Q: What does PBE+D3(BJ) give for W₂Mo₂SeTe₇ in Pm, No. 6?
A: The density of states within about 0.4 eV of the Fermi level is 0.339 states/eV per atom.

Task: estimate the PBE+D3(BJ) result for SnGe₃Si₂N₈ in Pm, No. 6 ((001) in-plane biaxial strain of +1.5%, no out-of-plane cell relaxation).
Answer: hole mass (harmonic mean over directions) 1.815 m_e, energy relative to the unstrained cell 5.358 meV/atom and mean in-plane stress, positive in tension 4.505 GPa